Calculated properties

Within r²SCAN on HSE06 geometries, a defect pair of a native C interstitial and a Si-on-C antisite defect in 4H-SiC (4H polytype, charge +1, spin 1/2, on the quasi-cubic site of C, about Cs symmetry, nucleus: C with 4 Si at 1.85 to 1.89 Å, 3.97 Å from the atom with the most spin, mean of 2 alike) (remark: this charge is never the stable one; in a test radical the isotropic part was over 25% off the all-electron value) is found to have an A_iso(¹³C) of 10.4 MHz and an axial component b of the carbon-13 hyperfine tensor (A∥ = a + 2b) of 1.58 MHz.